| crystal | symmetry | method | average volume per atom [Å^3/atom] |
|---|---|---|---|
| ScPtGe | Pnma, #62 | r²SCAN | 17.4 |
| FeTcO$_{3}$ | Pna2$_{1}$, #33 | r2SCAN+U | 10.5 |
| Os$_{3}$Ga$_{2}$Ge$_{3}$ | P$\bar{1}$, #2 | r²SCAN | 15.3 |
| Eu2ON | P4/mmm | HSE | 16.1 |
| Rb$_{3}$TaS$_{4}$ | I$\bar{4}$3m, #217 | GGA-PBE | 34.2 |
| HgPt(CN)$_{2}$ | Fddd, #70 | r2SCAN+rVV10 | 16.7 |
| BaPd(CO3)2 | R-3 | r²SCAN | 13.4 |
| CrB-type ThRh | - | r²SCAN | 23.2 |